Simulation summary

Task: estimate the DFT-r2SCAN result for Nb3MnC (Cm).
Answer: bulk modulus 146 GPa